Calculated properties

r2SCAN run on a-ZrO₂–AuSb interface (remark: a learned potential made the glass; this method failed a lab check: effective work function on HfO₂) finished: EWF = 4.68 eV
r2SCAN run on a-HfO₂–Sr₃Ir interface (remark: a learned potential made the glass; this method failed a lab check: effective work function on HfO₂) finished: EWF = 3.26 eV
r2SCAN run on Ni3La on amorphous ZrO2 (remark: a learned potential made the glass; this method failed a lab check: effective work function on HfO₂) finished: EWF = 3.59 eV
r2SCAN run on Pb on amorphous Al2O3 (remark: a learned potential made the glass; this method failed a lab check: effective work function on HfO₂) finished: EWF = 4.16 eV
r2SCAN run on a-Al₂O₃–HfSb interface (remark: a learned potential made the glass; this method failed a lab check: effective work function on HfO₂) finished: EWF = 4.00 eV
r2SCAN run on a-SiO₂–BeIr interface (remark: a learned potential made the glass) finished: EWF = 4.31 eV, workfunction of the detached gate metal = 4.42 eV, work per unit area to separate the interface without relaxation = 1.72 J m⁻²
r2SCAN run on a-SiO₂–Zr interface (remark: a learned potential made the glass) finished: EWF = 3.69 eV, workfunction of the detached gate metal = 3.43 eV, work per unit area to separate the interface without relaxation = 2.97 J m⁻²
r2SCAN run on a-SiO₂–InRu interface (remark: a learned potential made the glass) finished: EWF = 4.01 eV, workfunction of the detached gate metal = 4.14 eV, work per unit area to separate the interface without relaxation = 0.114 J m⁻²